Computed values

Crystal, System, Method, Remark, Result
non-crystalline In-Zn oxide of metal composition In:Zn = 2:1, "O atom (bonded to 2 In and 1 Zn; to 3 In and 1 Zn without the defect; 2.62 Å from the defect) at interstitial H (charge -1; as a hydroxyl; nearest metals In at 2.4 Å, In at 2.6 Å, Zn at 2.7 Å, Zn at 2.7 Å and In at 2.8 Å)", r2SCAN, "such values missed their lab check; a learned potential made the glass; it may ionize in a larger cell; metals trap two of the electrons, and in HSE06 such forms are almost never as stable as charge +1", quadrupole coupling C_Q of ¹⁷O 4.40 MHz; field-gradient asymmetry η 0.57
amorphous In-Zn oxide (In:Zn = 1:2), "O atom (bonded to 2 In and 2 Zn; 2.78 Å from the defect) at interstitial H (charge +1; as a hydroxyl; nearest metals Zn at 2.5 Å, In at 2.6 Å, Zn at 2.6 Å, Zn at 2.6 Å and In at 3.0 Å)", r2SCAN, such values missed their lab check; a learned potential made the glass; includes a lasting rearrangement of the glass, quadrupole coupling C_Q of ¹⁷O -2.38 MHz; field-gradient asymmetry η 0.71
amorphous In-Ga-Zn oxide (In:Ga:Zn = 4:1:1), "O atom (bonded to 3 In; 2.88 Å from the defect) at interstitial H (charge -1; as H on metal; nearest metals In at 1.8 Å, In at 3.1 Å, In at 3.4 Å, In at 3.5 Å and In at 3.5 Å)", HSE06 on r²SCAN geometries, such values missed their lab check; a learned potential made the glass; usually not the lowest form at this charge, quadrupole coupling C_Q of ¹⁷O 5.39 MHz
amorphous phase of In-Ga-Zn-O with 1:3:6 cation stoichiometry, "O atom (bonded to 1 In, 1 Ga and 1 Zn; 1.97 Å from the defect) at interstitial H (charge +1; as a hydroxyl; nearest metals Zn at 2.4 Å, Zn at 2.4 Å, Zn at 2.6 Å, Ga at 2.8 Å and Zn at 2.8 Å)", HSE06 on r²SCAN geometries, such values missed their lab check; a learned potential made the glass; includes a lasting rearrangement of the glass, quadrupole coupling C_Q of ¹⁷O 3.62 MHz
non-crystalline In-Ga oxide of metal composition In:Ga = 1:5, "O atom (bonded to 3 Ga; 2.65 Å from the defect) at interstitial H (charge -1; as H on metal; nearest metals Ga at 1.6 Å, Ga at 2.1 Å, In at 2.9 Å, Ga at 3.0 Å and Ga at 3.0 Å)", r2SCAN, such values missed their lab check; a learned potential made the glass; usually not the lowest form at this charge, quadrupole coupling C_Q of ¹⁷O 5.08 MHz; field-gradient asymmetry η 0.78
non-crystalline Ga-Zn oxide of metal composition Ga:Zn = 5:1, "O atom (bonded to 3 Ga and 1 Zn at 1.88 to 2.20 Å), defect-free quenched configuration #4", LAK on r²SCAN geometries, such values missed their lab check; a learned potential made the glass, quadrupole coupling C_Q of ¹⁷O 4.04 MHz
non-crystalline In-Ga oxide of metal composition In:Ga = 3:1, "O atom (bonded to 3 In and 1 Ga; 3.44 Å from the defect) at interstitial H (charge -1; as a hydroxyl; nearest metals In at 2.4 Å, In at 2.6 Å, In at 2.8 Å, In at 2.8 Å and In at 3.5 Å)", LAK on r²SCAN geometries, "such values missed their lab check; a learned potential made the glass; it may ionize in a larger cell; metals trap two of the electrons, and in HSE06 such forms are almost never as stable as charge +1; includes a lasting rearrangement of the glass", quadrupole coupling C_Q of ¹⁷O 2.93 MHz
amorphous In-Ga oxide (In:Ga = 2:1), "O atom (neighbours Ga at 1.82 Å (which has 5 O), In at 2.09 Å (5 O), In at 2.31 Å (6 O); 2.55 Å from the defect) at interstitial H (charge -1; as H on metal; nearest metals Ga at 1.7 Å, In at 1.9 Å, Ga at 3.0 Å, In at 3.2 Å and In at 3.4 Å)", HSE06 on r²SCAN geometries, such values missed their lab check; a learned potential made the glass; the structure isn't a minimum in HSE06; usually not the lowest form at this charge, quadrupole coupling C_Q of ¹⁷O 5.45 MHz; field-gradient asymmetry η 0.31
non-crystalline Ga-Zn oxide of metal composition Ga:Zn = 1:1, "O atom (bonded to 2 Ga and 2 Zn; 3.14 Å from the defect) at an O vacancy with one H 2.5 Å away (charge -1; as H on metal; the missing O was bonded to 1 Ga and 2 Zn; the metals nearest to the vacant site are Ga at 1.6 Å, Zn at 1.7 Å, Zn at 2.2 Å, Ga at 2.9 Å and Ga at 3.3 Å)", LAK on r²SCAN geometries, "such values missed their lab check; a learned potential made the glass; metals trap two of the electrons; the sign means little, as η is near 1", quadrupole coupling C_Q of ¹⁷O 2.85 MHz
non-crystalline In-Ga oxide of metal composition In:Ga = 1:1, "O atom (bonded to 3 In and 1 Ga; 3.23 Å from the defect) at an O vacancy holding one H (charge +1; as H on metal; the missing O was bonded to 2 In and 2 Ga; nearest metals Ga at 1.6 Å, In at 2.2 Å, In at 2.3 Å, Ga at 2.6 Å and Ga at 3.6 Å)", HSE06 on r²SCAN geometries, such values missed their lab check; a learned potential made the glass, quadrupole coupling C_Q of ¹⁷O -2.69 MHz
amorphous phase of In-Ga-Zn-O with 1:1:4 cation stoichiometry, "O atom (bonded to 2 In and 2 Zn; 3.00 Å from the defect) at interstitial H (charge -1; as H on metal; nearest metals Zn at 1.7 Å, In at 2.0 Å, Zn at 2.8 Å, In at 3.3 Å and Zn at 3.4 Å)", r2SCAN, such values missed their lab check; a learned potential made the glass; usually not the lowest form at this charge, quadrupole coupling C_Q of ¹⁷O 3.26 MHz; field-gradient asymmetry η 0.56
amorphous phase of In-Ga-Zn-O with 1:1:2 cation stoichiometry, "O atom (bonded to 2 Ga and 1 Zn; 3.02 Å from the defect) at an O vacancy holding one H (charge +1; as H on metal; the missing O was bonded to 2 Ga and 1 Zn; nearest metals Ga at 1.8 Å, Zn at 2.2 Å, Ga at 2.9 Å, Zn at 3.1 Å and Zn at 3.2 Å)", HSE06 on r²SCAN geometries, such values missed their lab check; a learned potential made the glass; includes a lasting rearrangement of the glass, quadrupole coupling C_Q of ¹⁷O 3.96 MHz
non-crystalline Ga-Zn oxide of metal composition Ga:Zn = 1:5, "O atom (bonded to 2 Ga and 1 Zn; 2.86 Å from the defect) at interstitial H (charge -1; as H on metal; nearest metals Zn at 1.7 Å, Zn at 1.8 Å, Zn at 2.9 Å, Zn at 3.0 Å and Ga at 3.1 Å)", r2SCAN, such values missed their lab check; a learned potential made the glass; usually not the lowest form at this charge, quadrupole coupling C_Q of ¹⁷O 5.47 MHz; field-gradient asymmetry η 0.48
amorphous phase of In-Ga-Zn-O with 2:1:1 cation stoichiometry, "O atom (bonded to 3 In; to 4 In without the defect; 3.82 Å from the defect) at interstitial H (charge +1; as a hydroxyl; nearest metals Zn at 2.6 Å, In at 2.7 Å, In at 3.0 Å, In at 3.0 Å and In at 3.0 Å)", r2SCAN, such values missed their lab check; a learned potential made the glass; includes a lasting rearrangement of the glass, quadrupole coupling C_Q of ¹⁷O 4.26 MHz; field-gradient asymmetry η 0.76
amorphous InGaZnO₄ (a-InGaZnO₄), "O atom (bonded to 3 In and 1 Ga; 3.38 Å from the defect) at an O vacancy holding one H (charge -1; as H on metal; the missing O was bonded to 1 In, 2 Ga and 1 Zn; nearest metals Ga at 1.5 Å, Zn at 1.7 Å, In at 2.4 Å, Ga at 2.5 Å and Ga at 2.9 Å)", r2SCAN, "such values missed their lab check; a learned potential made the glass; it may ionize in a larger cell; metals trap two of the electrons, and in HSE06 such forms are almost never as stable as charge +1", quadrupole coupling C_Q of ¹⁷O 2.80 MHz; field-gradient asymmetry η 0.56
amorphous Ga-Zn oxide (Ga:Zn = 1:2), "O atom (bonded to 4 Zn; 2.92 Å from the defect) at an O vacancy holding one H (charge -1; as H on metal; the missing O was bonded to 1 Ga and 3 Zn; nearest metals Zn at 1.7 Å, Ga at 1.9 Å, Zn at 1.9 Å, Zn at 2.0 Å and Zn at 3.5 Å)", LAK on r²SCAN geometries, "such values missed their lab check; a learned potential made the glass; it may ionize in a larger cell; metals trap two of the electrons, and in HSE06 such forms are almost never as stable as charge +1", quadrupole coupling C_Q of ¹⁷O -1.64 MHz